| Formula | Space group | Method | Result |
|---|---|---|---|
| Hg₂BeTe₃ | Cmc2₁ | r²SCAN+rVV10 | field gradient Vzz (Be) 0.057 ×10²¹ V/m²; field gradient's asymmetry (Be) 0.54; quadrupole coupling size (Be) 0.073 MHz; highest NQR line (Be) 0.038 MHz |
| Cu2Ga2TeS3 | C2 | DFT (r2SCAN) | field gradient Vzz (Cu) 1.90 ×10²¹ V/m²; field gradient's asymmetry (Cu) 0.23; quadrupole coupling size (Cu) 10.1 MHz; highest NQR line (Cu) 5.10 MHz; field gradient Vzz (Ga) 0.78 ×10²¹ V/m²; field gradient's asymmetry (Ga) 0.19 |
| Y₃CuGa₂Al₃ | P6̄2m | DFT (r2SCAN) | field gradient Vzz (Y) -4.57 ×10²¹ V/m²; field gradient's asymmetry (Y) 0.40; field gradient Vzz (Cu) 0.16 ×10²¹ V/m²; field gradient's asymmetry (Cu) 0.00; quadrupole coupling size (Cu) 0.868 MHz; highest NQR line (Cu) 0.434 MHz |
| Na₄CdSi₂Se₆ | C2 | DFT (r2SCAN) | field gradient Vzz (Cd) 2.06 ×10²¹ V/m²; field gradient's asymmetry (Cd) 0.56; field gradient Vzz (Si) -3.32 ×10²¹ V/m²; field gradient's asymmetry (Si) 0.13 |
| Ra₂YMoO₆ | Immm | r²SCAN+U | field gradient Vzz (Ra) -6.50 ×10²¹ V/m²; field gradient's asymmetry (Ra) 0.33; field gradient Vzz (Y) -1.67 ×10²¹ V/m²; field gradient's asymmetry (Y) 0.49; field gradient Vzz (Mo) 13.7 ×10²¹ V/m²; field gradient's asymmetry (Mo) 0.46 |
| BaMoCoP₂ | I4̄m2 | DFT (r2SCAN) | field gradient Vzz (P) 3.55 ×10²¹ V/m²; field gradient's asymmetry (P) 0.46 |
| BaEuCu₂Te₂F₂ | P4mm | DFT (r2SCAN) | field gradient Vzz (F) 1.37 ×10²¹ V/m²; field gradient's asymmetry (F) 0.97 |
| Na4Ca2GeAs4 | Cc | r²SCAN+rVV10 | field gradient Vzz (Ge) -2.41 ×10²¹ V/m²; field gradient's asymmetry (Ge) 0.80; quadrupole coupling size (Ge) 11.4 MHz; highest NQR line (Ge) 1.80 MHz |
| TaRuRh₂ | P4/mmm | DFT (r2SCAN) | field gradient Vzz (Ta) 1.35 ×10²¹ V/m²; field gradient's asymmetry (Ta) 0.00; quadrupole coupling size (Ta) 104 MHz; highest NQR line (Ta) 22.2 MHz; field gradient Vzz (Ru) -1.88 ×10²¹ V/m²; field gradient's asymmetry (Ru) 0.00 |
| SnNbS2 | P63/mmc | DFT (r2SCAN) | field gradient Vzz (Sn) 14.2 ×10²¹ V/m²; field gradient's asymmetry (Sn) 0.00; field gradient Vzz (Nb) -4.46 ×10²¹ V/m²; field gradient's asymmetry (Nb) 0.00; quadrupole coupling size (Nb) 34.5 MHz; highest NQR line (Nb) 5.75 MHz |
| Sc₃Au₃Sb₄ | I4̄3d | DFT (r2SCAN) | field gradient Vzz (Sc) 0.71 ×10²¹ V/m²; field gradient's asymmetry (Sc) 0.00; quadrupole coupling size (Sc) 3.78 MHz; highest NQR line (Sc) 0.809 MHz; field gradient Vzz (Sb) -19.6 ×10²¹ V/m²; field gradient's asymmetry (Sb) 0.00 |
| CaTi2O4-type FeCr₂O₄ | - | r²SCAN+U | field gradient Vzz (Fe) 26.3 ×10²¹ V/m²; field gradient's asymmetry (Fe) 0.33; field gradient Vzz (Cr) -3.60 ×10²¹ V/m²; field gradient's asymmetry (Cr) 0.36; quadrupole coupling size (Cr) 13.1 MHz; highest NQR line (Cr) 6.67 MHz |